Calculated properties

rVV10 run on In2B2N3As in Pmm2, no. 25 finished: calculated density = 4.409 g/cm3, mean nearest-neighbour distance = 1.852 angstrom, lattice constant a = 3.453 angstrom, c-axis length = 5.763 angstrom, mean distance d_avg of the 3 nearest atoms from the In site = 1.958 angstrom
DFT (PBEsol) run on PtAs2 in Pnnm, no. 58 finished: calculated density = 10.31 g/cm3, mean nearest-neighbour distance = 2.457 angstrom, lattice constant a = 4.791 angstrom, b = 6.006 angstrom, c-axis length = 3.863 angstrom, mean distance d_avg of the 6 nearest atoms from the Pt site = 2.494 angstrom; vs experiment: PtAs2 (sperrylite, Pa-3): density = 10.5 g/cm³ (mineral specific gravity)